DFT results

Q: What does r²SCAN+rVV10 give for monoclinic Tl₂ScNpS₄ [P2/m, no. 10]?
A: The nearest neighbours (Sc–S) is 2.61 Å, the nearest neighbours (Np–S) is 2.77 Å and the nearest neighbours (Tl–S) is 3.14 Å.

Task: estimate the DFT-r2SCAN result for tetragonal CaSc₂Pd₂ [P4/mbm, no. 127].
Answer: nearest neighbours (Sc–Pd) 2.82 Å and nearest neighbours (Ca–Pd) 3.04 Å

Q: What does DFT-r2SCAN give for monoclinic CaZnAl [C2/m, no. 12]?
A: The nearest neighbours (Zn–Al) is 2.62 Å and the nearest neighbours (Ca–Zn) is 3.10 Å.

Task: estimate the DFT-r2SCAN result for hexagonal Y₃Mg₃CuAgGa [P6̄, no. 174].
Answer: nearest neighbours (Mg–Cu) 2.78 Å, nearest neighbours (Mg–Ga) 2.86 Å, nearest neighbours (Mg–Ag) 2.87 Å and nearest neighbours (Y–Cu) 3.02 Å

Q: What does DFT-r2SCAN give for cubic Y₂MnS₄ [Fd3̄m, no. 227]?
A: The nearest neighbours (Mn–S) is 2.47 Å and the nearest neighbours (Y–S) is 2.74 Å.

Q: What does DFT-r2SCAN give for tetragonal YMnFeGe₂ [I4̄m2, no. 119]?
A: The nearest neighbours (Fe–Ge) is 2.46 Å, the nearest neighbours (Mn–Ge) is 2.46 Å and the nearest neighbours (Y–Ge) is 3.09 Å.

Q: What does r²SCAN+rVV10 give for orthorhombic C₆H₁₆Cl₂N₁₂O [Cmc2₁, no. 36]?
A: The nearest neighbours (H–O) is 0.98 Å, the nearest neighbours (H–N) is 1.01 Å, the nearest neighbours (C–N) is 1.32 Å and the nearest neighbours (H–Cl) is 2.21 Å.

Task: estimate the r²SCAN+rVV10 result for orthorhombic CsHgNpS₃ [Cmcm, no. 63].
Answer: nearest neighbours (Hg–S) 2.47 Å, nearest neighbours (Np–S) 2.85 Å and nearest neighbours (Cs–S) 3.48 Å

Task: estimate the r²SCAN+U+rVV10 result for triclinic RbCuScBr₆ [P1, no. 1].
Answer: nearest neighbours (Cu–Br) 2.43 Å, nearest neighbours (Sc–Br) 2.52 Å and nearest neighbours (Rb–Br) 3.36 Å

Task: estimate the DFT-r2SCAN result for rhombohedral SrMgPdZn [R3m, no. 160].
Answer: nearest neighbours (Mg–Pd) 2.65 Å, nearest neighbours (Mg–Zn) 2.71 Å and nearest neighbours (Sr–Pd) 3.06 Å

Task: estimate the DFT-r2SCAN result for tetragonal LaNiPtGa₂ [P4/nmm, no. 129].
Answer: nearest neighbours (Ni–Ga) 2.41 Å, nearest neighbours (Pt–Ga) 2.52 Å and nearest neighbours (La–Ni) 3.20 Å

Task: estimate the DFT-r2SCAN result for orthorhombic Sc₂ZnGa₅ [Pbam, no. 55].
Answer: nearest neighbours (Zn–Ga) 2.81 Å and nearest neighbours (Sc–Ga) 2.84 Å

Task: estimate the r²SCAN+rVV10 result for SrAuBi3 [Pmn21].
Answer: nearest neighbours (Au–Bi) 2.84 Å and nearest neighbours (Sr–Au) 3.41 Å

Q: What does r²SCAN+U give for A-site-ordered perovskite CaCu₃Fe₄O₁₂ [Im3̄, no. 204]?
A: The nearest neighbours (Cu–O) is 1.85 Å, the nearest neighbours (Fe–O) is 1.99 Å and the nearest neighbours (Ca–O) is 2.61 Å.

Task: estimate the DFT-r2SCAN result for tetragonal Co₂RhSi₂ [P4/mbm, no. 127].
Answer: nearest neighbours (Co–Si) 2.32 Å and nearest neighbours (Rh–Si) 2.49 Å

Task: estimate the r²SCAN+U result for monoclinic Ba₂NdMoO₆ [C2/m, no. 12].
Answer: nearest neighbours (Mo–O) 1.91 Å, nearest neighbours (Nd–O) 2.33 Å and nearest neighbours (Ba–O) 2.75 Å

Q: What does DFT-r2SCAN give for PdSbO4 [Cmmm]?
A: The nearest neighbours (Sb–O) is 1.97 Å and the nearest neighbours (Pd–O) is 2.05 Å.

Q: What does DFT-r2SCAN give for tetragonal Ag₂CuTeS₄ [I4̄, no. 82]?
A: The nearest neighbours (Cu–S) is 2.27 Å, the nearest neighbours (Te–S) is 2.52 Å and the nearest neighbours (Ag–S) is 2.53 Å.

Task: estimate the r²SCAN+U result for CuIn2GeO6 [P1].
Answer: nearest neighbours (Ge–O) 1.84 Å, nearest neighbours (Cu–O) 1.95 Å and nearest neighbours (In–O) 2.08 Å

Task: estimate the DFT-r2SCAN result for tetragonal Y₂Ga₁₂Al [P4/nbm, no. 125].
Answer: nearest neighbours (Ga–Ga) 2.44 Å, nearest neighbours (Ga–Al) 2.71 Å and nearest neighbours (Y–Ga) 3.05 Å

Task: estimate the DFT-r2SCAN result for orthorhombic LaTi₄N₆ [Cmcm, no. 63].
Answer: nearest neighbours (Ti–N) 1.88 Å and nearest neighbours (La–N) 2.47 Å

Task: estimate the DFT-r2SCAN result for trigonal TiTaMo [P3m1, no. 156].
Answer: nearest neighbours (Ta–Mo) 2.72 Å and nearest neighbours (Ti–Mo) 2.73 Å

Task: estimate the r²SCAN+rVV10 result for orthorhombic Ag₂SeBr₅ [Cmcm, no. 63].
Answer: nearest neighbours (Se–Br) 2.49 Å and nearest neighbours (Ag–Br) 2.72 Å

Q: What does r²SCAN+U give for trigonal RbSrPuBr₆ [P3̄1c, no. 163]?
A: The nearest neighbours (Pu–Br) is 2.89 Å, the nearest neighbours (Sr–Br) is 3.05 Å and the nearest neighbours (Rb–Br) is 3.46 Å.